Computed values

| Crystal | System | Method | Remark | Result |
|---|---|---|---|---|
| the reaction RuCp2* → Ru(Cp)* + (Cp)* on Ru(10-15) precovered with 11.8 H per nm² | 1.69 nm² cell | harmonic transition-state theory on RPBE//rev-vdW-DF2 | an adsorbate's ring lies on the surface, and has nearly left its metal; may be too fast, as any rise to the separated fragments isn't counted; the reactant is unbound in this method, so this means little | log10 of the forward rate constant in s⁻¹ (200 °C) 12.6; log10 of the forward rate constant in s⁻¹ (300 °C) 12.7; log10 of the forward rate constant in s⁻¹ (400 °C) 12.8 |
| CH2CC(ads) → CHCC(ads) + H(ads) on RuAl(110) with mixed Al/Ru termination | - | harmonic transition-state theory on rev-vdW-DF2 | this method missed its lab check on barriers | log10 of the forward rate constant in s⁻¹ (200 °C) 9.0; log10 of the forward rate constant in s⁻¹ (300 °C) 9.7; log10 of the forward rate constant in s⁻¹ (400 °C) 10.1; log10 of the backward rate constant in s⁻¹ (300 °C, per site at unit coverages) 7.3 |
| the reaction N2H4* → NH2NH* + H* on Mo(110) precovered with 5.3 Cl per nm² | 1.12 nm² cell | harmonic transition-state theory on rev-vdW-DF2 | this method missed its lab check on clean surfaces' barriers; the layer rearranges into a higher form than its reference, and a lower one may exist | log10 of the forward rate constant in s⁻¹ (200 °C) 7.7; log10 of the forward rate constant in s⁻¹ (300 °C) 8.7; log10 of the forward rate constant in s⁻¹ (400 °C) 9.3; log10 of the backward rate constant in s⁻¹ (300 °C, per site at unit coverages) 0.0 |
| dissociation of adsorbed CHNH2 into CNH2* and H* on Si-terminated Mo5Si3(110) | - | harmonic transition-state theory on r²SCAN+rVV10//rev-vdW-DF2 | the same calculation in rev-vdW-DF2 missed its lab check on barriers | log10 of the forward rate constant in s⁻¹ (200 °C) 7.9; log10 of the forward rate constant in s⁻¹ (300 °C) 9.0; log10 of the forward rate constant in s⁻¹ (400 °C) 9.8; log10 of the backward rate constant in s⁻¹ (300 °C, per site at unit coverages) 3.5 |
| reaction Al(Me-amd)(CH3)2* → Al(Me-amd)(CH3)* + CH3* on Al-terminated Ni2Al3(10-11) | Me-amd: N,N'-dimethylacetamidinate | harmonic transition-state theory on rev-vdW-DF2 | this method missed its lab check on barriers | log10 of the forward rate constant in s⁻¹ (200 °C) 7.9; log10 of the forward rate constant in s⁻¹ (300 °C) 8.8; log10 of the forward rate constant in s⁻¹ (400 °C) 9.4; log10 of the backward rate constant in s⁻¹ (300 °C, per site at unit coverages) 1.9; log10 of the reaction probability per collision from the gas (300 °C) 0.0 |
| reaction Ir(C2H4)2(acac)* → Ir(C2H4)(acac)* + C2H4* on Ir(111) precovered with 5.0 C2H5 per nm² | 1.61 nm² cell, acac: acetylacetonate | harmonic transition-state theory on r²SCAN+rVV10//rev-vdW-DF2 | the same calculation in rev-vdW-DF2 missed its lab check on clean surfaces' barriers; DFT didn't follow the whole path; may be too fast, as any rise to the separated fragments isn't counted | log10 of the forward rate constant in s⁻¹ (200 °C) -4.4; log10 of the forward rate constant in s⁻¹ (300 °C) -1.2; log10 of the forward rate constant in s⁻¹ (400 °C) 1.0 |
| Pt(C2H5)F5* → Pt(C2H4)F5* + H* on Pt(111) | - | harmonic transition-state theory on rev-vdW-DF2 | this method missed its lab check on barriers; further bonds break past the saddle | log10 of the forward rate constant in s⁻¹ (200 °C) 2.9; log10 of the forward rate constant in s⁻¹ (300 °C) 4.5; log10 of the forward rate constant in s⁻¹ (400 °C) 5.7; log10 of the backward rate constant in s⁻¹ (300 °C, per site at unit coverages) 6.4 |
| elementary step cyclo[CH(SiI3)CHCHCHCH]* → (Cp)* + SiI3* on Ni/Si-terminated (010) NiSi in the b < a < c axis convention | - | harmonic transition-state theory on optB88-vdW//rev-vdW-DF2 | the same calculation in rev-vdW-DF2 missed its lab check on barriers | log10 of the forward rate constant in s⁻¹ (200 °C) 3.4; log10 of the forward rate constant in s⁻¹ (300 °C) 5.2; log10 of the forward rate constant in s⁻¹ (400 °C) 6.4; log10 of the reaction probability per collision from the gas (300 °C) 0.0 |
| cyclo[CH(CH2CH3)CH2CH2CH2CH2]* ⟶ cyclo[C(CH2CH3)CH2CH2CH2CH2]* + H* on NiAl(100) with Al termination | - | harmonic transition-state theory on r²SCAN+rVV10//rev-vdW-DF2 | the same calculation in rev-vdW-DF2 missed its lab check on barriers; further bonds break past the saddle | log10 of the forward rate constant in s⁻¹ (200 °C) 1.4; log10 of the forward rate constant in s⁻¹ (300 °C) 3.2; log10 of the forward rate constant in s⁻¹ (400 °C) 4.6; log10 of the backward rate constant in s⁻¹ (300 °C, per site at unit coverages) -0.7; log10 of the reaction probability per collision from the gas (300 °C) -8.7 |
| the reaction CH3CH(CH3)OH* → CH3C(CH3)OH* + H* on Rh(111) precovered with 3.0 CH2CHCH2 per nm² | 1.01 nm² cell | harmonic transition-state theory on optB88-vdW//rev-vdW-DF2 | the same calculation in rev-vdW-DF2 missed its lab check on clean surfaces' barriers; may be too fast, as any rise to the separated fragments isn't counted | log10 of the forward rate constant in s⁻¹ (200 °C) 0.4; log10 of the forward rate constant in s⁻¹ (300 °C) 2.4; log10 of the forward rate constant in s⁻¹ (400 °C) 3.8; log10 of the reaction probability per collision from the gas (300 °C, if the layer doesn't block it) -7.1 |
| reaction Cu(P(CH3)3)(acac)* → Cu(P(CH3)3)* + acac* on Al-terminated θ-CuAl2(001) precovered with 10.9 Al per nm² | 1.83 nm² cell, acac: acetylacetonate | harmonic transition-state theory on rev-vdW-DF2 | this method missed its lab check on clean surfaces' barriers; the surface itself rearranges; an adsorbed state may be short-lived; it may split as it lands; the saddle has no imaginary mode on a rigid slab; an earlier saddle may be higher | log10 of the forward rate constant in s⁻¹ (200 °C) 12.3; log10 of the forward rate constant in s⁻¹ (300 °C) 12.3; log10 of the forward rate constant in s⁻¹ (400 °C) 12.3 |
| decomposition of SiHCl3* into SiCl3* and H* over Si-terminated C54 TiSi2(111) with C6H6 preadsorbed at 1.7 × 10¹⁴ cm⁻² | A = 1.82 nm² | harmonic transition-state theory on RPBE//rev-vdW-DF2 | an adsorbed state may be short-lived; no saddle, as the path falls straight to the products; may be too fast, as any rise to the separated fragments isn't counted; the reactant is unbound in this method, so this means little | log10 of the forward rate constant in s⁻¹ (200 °C) 10.0; log10 of the forward rate constant in s⁻¹ (300 °C) 10.4; log10 of the forward rate constant in s⁻¹ (400 °C) 10.6 |
| reaction SiN(C(CH3)(NCH3))(CH3)* → Me-amd* + Si* on Co/Si-terminated CoSi2(110) | Me-amd: N,N'-dimethylacetamidinate | harmonic transition-state theory on rev-vdW-DF2 | this method missed its lab check on barriers | log10 of the forward rate constant in s⁻¹ (200 °C) 5.1; log10 of the forward rate constant in s⁻¹ (300 °C) 6.3; log10 of the forward rate constant in s⁻¹ (400 °C) 7.1; log10 of the backward rate constant in s⁻¹ (300 °C, per site at unit coverages) 8.2 |
| reaction H2* + I* → HI* + H* on Al/Cu-terminated η2-CuAl(001) (axes b < c < a) | - | harmonic transition-state theory on optB88-vdW//rev-vdW-DF2 | the same calculation in rev-vdW-DF2 missed its lab check on barriers | log10 of the forward rate constant in s⁻¹ (200 °C, per site at unit coverages) -3.8; log10 of the forward rate constant in s⁻¹ (300 °C, per site at unit coverages) -1.3; log10 of the forward rate constant in s⁻¹ (400 °C, per site at unit coverages) 0.5; log10 of the backward rate constant in s⁻¹ (300 °C, per site at unit coverages) 12.6 |